GGA-PBE gives Ag6CS in No. 187 an energy of formation of 0.66 eV per atom.